According to r²SCAN+rVV10, Lu₄FeZn₃ (P4/mmm) has an average volume per atom of 19 Å3/atom.
According to HSE06, Rb₂Li₄UO₆ (P3̄m1) has an average volume per atom of 14 Å3/atom.
At the PBEsol level, TiVMo2O6 (R3) (remark: doubtful) shows an average volume per atom of 10 Å3/atom.
According to PBEsol, Rb₃TlNa₂Li₂Te₄ (Fmm2) has an average volume per atom of 33 Å3/atom.
According to PET-OMAD-S (machine-learned potential), ZrWSn₂S₈ (C2/m) has an average volume per atom of 23 Å3/atom.
At the MACE-MPA-0 (machine-learned potential) level, AuCu2Al (P4/mmm) shows an average volume per atom of 14 Å3/atom.
According to SCAN+rVV10, Hf4SnBN4 (I4/m) has an average volume per atom of 12 Å3/atom.
At the r²SCAN+D3(BJ) level, W₂ReSSe₅ (Cm) shows an average volume per atom of 20 Å3/atom.
According to HSE06+D3, CH₄N₂Se (P2₁2₁2) (at 3 GPa) has an average volume per atom of 10 Å3/atom.
According to PET-OMat-S (machine-learned potential), NaInTe (Cmcm) has an average volume per atom of 33 Å3/atom.
At the r2SCAN level, BaPbGa₄O₈ (Pm) shows an average volume per atom of 16 Å3/atom.
At the PBEsol level, K₂NaYCl₆ (R3̄) (-3% biaxial strain in the (0001) plane) shows an average volume per atom of 28 Å3/atom.
At the PBEsol level, LaY2RhPd2Sn3 (Amm2) shows an average volume per atom of 22 Å3/atom.
At the PBEsol level, ordered MnIn₀.₅Ga₀.₅ (P4/mmm) shows an average volume per atom of 15 Å3/atom.
At the PBE level, Ho₂Mn₅C₄ (Fmmm) shows an average volume per atom of 11 Å3/atom.
According to LDA, CBr₃F₃Ge (C2/m) has an average volume per atom of 21 Å3/atom.